Calculated properties

| formula | case | theory | remark | E_des [eV] |
|---|---|---|---|---|
| N-adatom-decorated GaN(0001)-(2×2) covered with H apart from the reacting site | reaction C2H5* → C2H5(g) (desorption of a radical) at a surface N adatom, with an H-terminated Ga neighbour, 1.05 nm² supercell | ωB97M-V//r²SCAN+rVV10 | not checked against measurements | 4.20 |
| otherwise clean GaAs(001)-c(4×4)β | reaction C2H5* → C2H5(g) (desorption of a radical) at a surface As atom, a neighbouring As bears nothing, the dimer is the middle one of its block, 1.28 nm² cell | r²SCAN+rVV10 | not checked against measurements | 1.17 |
| N-adatom-decorated AlN(0001)-(2×2) covered with H apart from the reacting site | reaction Cl* → Cl(g) (desorption of a radical) at a surface Al atom, 1.00 nm² surface cell | rev-vdW-DF2//r²SCAN+rVV10 | not checked against measurements | 5.50 |
| H-terminated 4H-SiC(11-20) | reaction H* → H(g) (desorption of a radical) at a surface Si atom, 1.07 nm² surface cell | RPBE//r²SCAN+rVV10 | not checked against measurements | 3.70 |